Simulation summary

Q: What does GGA-PBEsol give for NiVZr2Ge2 (P-4m2, No. 115)?
A: The lowest optical phonon frequency at Γ (imaginary shown as negative) is 97.28 cm⁻¹.

Task: estimate the PET-OMat-S (machine-learned potential) result for Sn2Cu4LuLa3 (Amm2, No. 38).
Answer: lowest optical phonon frequency at Γ (imaginary shown as negative) 55.06 cm⁻¹

Task: estimate the SevenNet-0 (machine-learned potential) result for Mg3LiAg2 (P4/mmm).
Answer: lowest optical phonon frequency at Γ (imaginary shown as negative) 59.44 cm⁻¹

Q: What does HSE give for AlPtPdHf (F-43m, No. 216)?
A: The lowest optical phonon frequency at Γ (imaginary shown as negative) is 48.12 cm⁻¹.

Task: estimate the PET-OMat-S (machine-learned potential) result for Ni6Pt2Fe6CoV (Cm, No. 8).
Answer: lowest optical phonon frequency at Γ (imaginary shown as negative) 95.50 cm⁻¹

Task: estimate the MACE-MPA-0 (machine-learned potential) result for NbV2Ge2 (P4/mbm, No. 127).
Answer: lowest optical phonon frequency at Γ (imaginary shown as negative) 115.5 cm⁻¹

Q: What does SevenNet-l3i5 (machine-learned potential) give for Ba2UCuS6 (Fm-3m)?
A: The lowest optical phonon frequency at Γ (imaginary shown as negative) is -57.55 cm⁻¹.

Q: What does MACE-MPA-0 (machine-learned potential) give for AgNiPd6 (P4/mmm, No. 123)?
A: The lowest optical phonon frequency at Γ (imaginary shown as negative) is 91.38 cm⁻¹.